DFT results

[RPBE on r²SCAN geometries] Nb2N [P-31m], W migration by the vacancy mechanism, on Nb's site, paired with a vacancy of Nb (remark: not checked against measurements; activation energies built on it missed their lab check): in-plane migration barrier, (001) plane = 3.45 eV, upper limit on the migration energy for diffusion in all three dimensions = 3.59 eV, highest transition-state energy among the impurity hops, referenced to the ground-state impurity–vacancy complex = 3.45 eV
[hybrid DFT (HSE06)] GaN, titanium hopping between interstitial positions, path: the lowest for long-range travel within one plane, charge +2 (remark: a change of spin could lower the barrier; not checked against measurements): migration energy barrier = 2.12 eV, volume of migration, defined as +∂E_m/∂p = 6.8 Å³
[HSE06 on r²SCAN geometries] CNTi2 [I41/amd], ruthenium hopping between interstitial positions, an ordered alloy (remark: not checked against measurements; a hybrid on so coarse a k-mesh is unreliable in a metal): energy barrier for migration parallel to [100] = 0.84 eV
[DFT-PBEsol] Si vacancy on Mo/Si-terminated A15 Mo3Si(211), ideal cut, lowest-energy termination (remark: the same calculation in r2SCAN missed its lab check on pure metals' adatoms; a lower path may exist; this ideal face wouldn't be stable in equilibrium): E_m⊥, migration barrier perpendicular to the [01-1] direction = 2.12 eV, Q_⊥ (E_f + E_m) for diffusion perpendicular to [01-1], stoichiometric crystal at 300 °C = 4.47 eV
[DFT-PBEsol] Si vacancy on Si/W-terminated W5Si3-type W5Si3(101), ideal cut (remark: the same calculation in r2SCAN missed its lab check on pure metals' adatoms; its lowest form is W vacancy plus W on Si's site; another, rearranged cut of this plane is lower; this ideal face wouldn't be stable in equilibrium): E_m∥, migration barrier in the [-1-11] direction = 1.86 eV, diffusion activation energy Q = E_f + E_m along [-1-11], stoichiometric crystal at 300 °C = 3.77 eV, energy of the saddle point for diffusion in the [-1-11] direction with respect to the unreconstructed defect = 1.77 eV, E_m⊥, migration barrier perpendicular to the [-1-11] direction = 2.11 eV, Q_⊥ (E_f + E_m) for diffusion perpendicular to [-1-11], stoichiometric crystal at 300 °C = 4.02 eV, saddle-point energy for migration across [-1-11] relative to the path's lowest metastable state = 2.02 eV
[RPBE on r²SCAN geometries] Ta [Im-3m], Na migration by the vacancy mechanism, on Ta's site, paired with a vacancy of Ta (remark: not checked against measurements): migration energy for three-dimensional diffusion = 0.77 eV, highest transition-state energy among the impurity hops, referenced to the ground-state impurity–vacancy complex = 0.17 eV, solute–vacancy binding energy (positive = attractive) = 0.52 eV
[DFT-PBEsol] c-BN, chlorine hopping between interstitial positions, path: the lowest for long-range travel, charge +1 (remark: not checked against measurements): migration energy barrier = 2.52 eV, volume of migration, defined as +∂E_m/∂p = -1.2 Å³, dE_m/dε for in-plane biaxial strain, (001) plane (ε > 0 in tension, min. over orientations) = -59 meV/%, rate of change of the diffusion barrier with equibiaxial tensile strain in the (001) plane, highest value over orientations = 122 meV/%, min. dE_m/dε over orientations (uniaxial stress ∥ [110], tensile ε > 0) = -117 meV/%, max. dE_m/dε over orientations (uniaxial stress ∥ [110], tensile ε > 0) = 193 meV/%
[PBEsol on r²SCAN geometries] MoN [Pnma], silver hopping between interstitial positions, axes b < c < a (remark: not checked against measurements; the perfect host can distort, which makes this less sure): energy barrier for migration parallel to [010] = 3.05 eV, in-plane migration barrier, (001) plane = 3.75 eV, migration energy for three-dimensional diffusion = 3.66 eV, solution energy at the highest saddle point, relative to bulk Ag = 12.46 eV, energy of the true interstitial relative to the lowest-energy configuration, in which it occupies a host site = 2.05 eV, interstitial migration energy E_m along a path that never takes a substitutional site = 1.70 eV
[DFT (r2SCAN)] fluorite-type CoSi2 [Fm-3m], diffusion of silicon-site boron via silicon vacancies, path: the lowest for long-range travel (remark: not checked against measurements): migration energy barrier = 1.42 eV
[RPBE] diffusion of the Si self-interstitial along the coincidence interface of tetragonal MoSi2(110) with N-terminated wurtzite AlN(000-1), matched at 4:9 surface cells, rotated by 0.1°, AlN strained by -2.8% and -3.1% (remark: the same calculation in r2SCAN missed its lab check; an idealized interface): barrier height for diffusive migration along [-111] = 1.34 eV, in-plane migration barrier perpendicular to [-111] = 1.34 eV, migration barrier along the easiest direction, referenced to bulk = 0.95 eV, migration barrier in the easiest direction minus the bulk's, plus the segregation energy = -4.16 eV
[r²SCAN+rVV10] diffusion of the Co vacancy along the coincidence interface of Si-terminated CoSi2(111) with two sheets of graphene, matched at 3:7 surface cells, rotated by 10.9°, graphene strained by 0.1% and 0.1% (remark: the same calculation in r2SCAN missed its lab check; an idealized interface; the saddle's electronic state is unsure): barrier height for diffusive migration along [-101] = 1.80 eV, barrier height for diffusive migration along [1-21] = 1.80 eV, migration barrier along the easiest direction, referenced to bulk = -0.86 eV, migration barrier in the easiest direction minus the bulk's, plus the segregation energy = -1.27 eV
[DFT (r2SCAN)] the Ti adatom on Si-terminated C49 TiSi2(021), ideal cut (remark: this method missed its lab check on pure metals' adatoms; uses lower magnetic states in which it wasn't relaxed; another, rearranged cut of this plane is lower; this ideal face wouldn't be stable in equilibrium): E_m∥, migration barrier in the [100] direction = 1.29 eV, diffusion activation energy Q = E_f + E_m along [100], stoichiometric crystal at 300 °C = 2.74 eV
[HSE06 on r²SCAN geometries] CW [P-6m2], silicon hopping between interstitial positions (remark: not checked against measurements; a hybrid on so coarse a k-mesh is unreliable in a metal): in-plane migration barrier, (001) plane = 2.94 eV
[DFT-PBEsol] diffusion of the Si self-interstitial along the coherent interface of C54 TiSi2(001) with O-terminated α-quartz SiO2(0001), matched at 1:1 surface cells, rotated by 0.1°, SiO2 strained by -2.9% and -3.4%, with a the shortest axis and c the longest (remark: the same calculation in r2SCAN missed its lab check; an idealized interface; metastable, as the host can rebuild around the defect): barrier height for diffusive migration along [110] = 0.95 eV, in-plane migration barrier perpendicular to [110] = 0.95 eV, migration barrier along the easiest direction, referenced to bulk = 0.85 eV, migration barrier in the easiest direction minus the bulk's, plus the segregation energy = -0.78 eV
[DFT (r2SCAN)] rhombohedral perovskite AlLaO3, copper hopping between interstitial positions, path: the lowest for long-range travel, charge +1 (remark: an unconfirmed saddle; not checked against measurements): migration energy barrier = 1.15 eV
[DFT (r2SCAN)] Ti2AlN [P63/mmc], Co migration by the vacancy mechanism, on Al's site, paired with a vacancy of Al (remark: not checked against measurements; activation energies built on it missed their lab check): in-plane migration barrier, (001) plane = 0.86 eV, highest transition-state energy among the impurity hops, referenced to the ground-state impurity–vacancy complex = 0.86 eV
[DFT (r2SCAN)] diffusion of the interstitial O in bulk CsCl-type NiAl (remark: not checked against measurements): activation energy for migration = 0.06 eV
[DFT-PBEsol] m-O2Zr, hydrogen hopping between interstitial positions, path: the lowest for long-range travel within one plane, charge -1 (remark: not checked against measurements): migration energy barrier = 1.44 eV, volume of migration, defined as +∂E_m/∂p = -1.3 Å³, rate of change of the diffusion barrier with equibiaxial tensile strain in the (001) plane = -6 meV/%, strain derivative of the migration barrier for uniaxial stress along [100] (tensile strain positive) = 39 meV/%
[PBEsol on r²SCAN geometries] Ir [Fm-3m], Na migration by the vacancy mechanism, on Ir's site, paired with a vacancy of Ir (remark: not checked against measurements): migration energy for three-dimensional diffusion = 2.62 eV, highest transition-state energy among the impurity hops, referenced to the ground-state impurity–vacancy complex = 0.62 eV, solute–vacancy binding energy (positive = attractive) = 0.00 eV
[DFT (r2SCAN)] rutile O2Sn [P42/mnm], gallium hopping between interstitial positions, path: the lowest for long-range travel along one line, charge +3 (remark: not checked against measurements): migration energy barrier = 0.12 eV, volume of migration, defined as +∂E_m/∂p = 2.2 Å³, rate of change of the diffusion barrier with equibiaxial tensile strain in the (001) plane = -20 meV/%, strain derivative of the migration barrier for uniaxial stress along [100] (tensile strain positive) = -4 meV/%
[DFT (r2SCAN)] diffusion of the interstitial H in bulk rock-salt TiN (remark: not checked against measurements): activation energy for migration = 0.29 eV
[hybrid DFT (HSE06)] O4SiZr [I41/amd], copper hopping between interstitial positions, path: the lowest for long-range travel along one line, charge +1 (remark: not checked against measurements): migration energy barrier = 0.05 eV, volume of migration, defined as +∂E_m/∂p = 0.3 Å³, rate of change of the diffusion barrier with equibiaxial tensile strain in the (001) plane = -12 meV/%, min. dE_m/dε over orientations (uniaxial stress ∥ [100], tensile ε > 0) = -6 meV/%, max. dE_m/dε over orientations (uniaxial stress ∥ [100], tensile ε > 0) = -6 meV/%
[DFT (r2SCAN)] LuSi [Cmcm], Lu-Si divacancy (remark: this method missed its lab check on diffusion in compounds; a lower path may exist): energy barrier for migration in the a direction, E_m = 1.92 eV, sum of defect formation energy and migration barrier along a, stoichiometric crystal at 300 °C = 5.38 eV, migration barrier along b = 2.02 eV, Q_b (formation plus migration), stoichiometric composition at 300 °C = 5.48 eV
[RPBE on r²SCAN geometries] Si2W [I4/mmm], lithium hopping between interstitial positions (remark: not checked against measurements): in-plane migration barrier, (001) plane = 2.12 eV, upper limit on the migration energy for diffusion in all three dimensions = 2.99 eV